Computed values

The (001) surface of USb (uranium antimonide) in #225 (12.2 Å thick film) was studied in GGA-PBEsol, where its surface energy equals 0.75 J/m².

Within HSE06, a ScCu3Ga2(10-10) slab in #194 (3.6 Å thick film) is found to have a work function of 4.03 eV.

Within r²SCAN, a strontium dopant on a barium site in Ba2CuN2 in #139 (1 of 10 replaced) is found to have a substitution energy of -0.13 eV.

TiSn3S7Se in #6 was studied in r²SCAN+D3(BJ), where its formation energy equals -0.76 eV per atom.

Within r²SCAN+rVV10+SOC, KLaGeSe4 in #4 is found to have a calculated widest gap near the Fermi level of 2.024 eV and a calculated gap between filled and empty levels of 2.024 eV.

A neutral vacant arsenic site in Ta4InC2As in #187 (32-atom supercell, referenced to the pure elements) was studied in r²SCAN, where its formation energy equals 2.18 eV.

Within HSE12s, a film with its surfaces parallel to the (100) planes of Zn2Ge3O8 (~10 Å thick, indexed on the ordered crystal's axes, outermost Zn replaced by Mg) is found to have an ionization energy of 6.88 eV.

The (001) surface of SrPO3F (strontium monofluorophosphate) in #14 (6.9 Å thick film) was studied in HSE06, where its electron affinity equals 1.39 eV.

Zn2SSe in #8 was studied in HSE06, where its lattice constant a equals 6.809 Å, its lattice constant b equals 3.931 Å and its lattice constant c equals 19.44 Å.

Ti2MnSe4S2 in C2/m was studied in rVV10, where its density of states within about 0.4 eV of the Fermi level equals 0.375 states/eV per atom, its spin polarisation near the Fermi level equals -11.69 %, its largest spin moment on one atom equals 2.731 μB and its energy of mixing from Ti2MnSe6 and Ti2MnS6 in the C2/m structure equals -3.493 meV/atom.

a Pb2SnS3(010) slab in #59 (18.6 Å thick film) was studied in r²SCAN, where its calculated band gap equals 1.34 eV.

The (11-20) surface of CoCu3 in P-6m2 (7.5 Å film) was studied in HSE06 (remark: doubtful), where its spin polarisation near the Fermi level equals -4.86 %.

Within r²SCAN, a neutral vacant tellurium site in La4PoTe3 in #221 (32-atom host supercell) is found to have a mean outward shift of the defect site's first shell of neighbours of 0.021 Å and a largest shift of a host atom of 0.023 Å.

Within optB88-vdW, Y substituting for Pd in delafossite PdCoO2 in R-3m (1 in 7) is found to have a density of states within about 0.4 eV of the Fermi level of 0.265 states/eV per atom.

A silicon dopant on an oxygen site (next to 2 Mg and 2 Ti) in pseudobrookite-type magnesium dititanate (1 of 30 replaced) was studied in r²SCAN+rVV10, where its net spin moment of the cell equals 2 μB and its largest spin moment on one atom equals 0.752 μB.

Within PET-MAD-S 1.6 (machine-learned potential), Sr4In2Ga in #166 is found to have a lowest optical phonon at the zone centre (negative if imaginary) of 55.33 cm⁻¹.

K2H2MnOF5 in #11 was studied in r²SCAN (remark: not the ground state), where its largest spin moment on one atom equals 3.426 μB.

Within mTASK, LuAlH4F2 in #139 is found to have an electron effective mass of 0.93 electron masses.

Within GGA-PBEsol, a film with its surfaces parallel to the (010) planes of Rh3CuZn2 (~13 Å thick ({110} of the parent cubic lattice)) is found to have a density of states within about 0.2 eV of the Fermi level of 1.332 states/eV per atom.

The (100) surface of YCo2BGe in I4mm (7.4 Å film) was studied in HSE12, where its density of states within about 0.2 eV of the Fermi level equals 0.264 states/eV per atom.

Within r²SCAN+rVV10, a rubidium dopant on a barium site in Ba2LaFeO6 in #225 (1 of 8 replaced) (remark: not the ground state) is found to have a calculated widest gap near the Fermi level of 1.082 eV and a calculated gap between filled and empty levels of 0.000 eV.

Within HSE03, a KScSeTe(11-20) slab in #160 (6.1 Å thick film) is found to have a calculated smallest direct gap of 1.699 eV.

Within HSE06, Fr2NaFeCl6 in #225 is found to have a calculated band gap of 3.13 eV.

Within BEEF-vdW, FeCoRu2Ga4 in I4mm is found to have a density of states within about 0.4 eV of the Fermi level of 0.723 states/eV per atom, a spin polarisation near the Fermi level of -31.14 % and a largest spin moment on one atom of 1.998 μB.